Computed values

Cleavage on the (11-20) plane of LiTaO3 in R3c (LiNbO3-type structure, a corrugated cut whose sides interlock by 0.72 Å, with O outermost on both sides) was studied in DFT-r2SCAN (remark: on a k-mesh that may miss the band edges), where its calculated band gap (at a rigid opening of 1.4 Å) equals 2.38 eV, its calculated band gap (at a rigid opening of 1.9 Å) equals 2.38 eV, its calculated band gap (at a rigid opening of 2.6 Å) equals 2.23 eV and its calculated band gap (at a rigid opening of 3.6 Å) equals 2.15 eV.
Cleavage through a sheet of interstitial H in the (111) plane of C in Fd-3m (36.48 H per nm² or 2 per primitive cell of the plane, neutral cell, cut between atomic planes 1.54 Å apart, with H in the crystal before cleaving) was studied in DFT-r2SCAN (remark: the guests by themselves already part the crystal; on a k-mesh that may miss the band edges), where its calculated band gap (with any defect levels) equals 3.49 eV.
Within HSE06 on r2SCAN geometries, GeTe in R3m, rhombohedral (polar rhombohedral structure, uniaxial tension along [10-11], other stresses relaxed) (remark: on a coarse k-mesh that may miss the band edges) is found to have a band gap (at r2SCAN's highest stress) of 0.62 eV.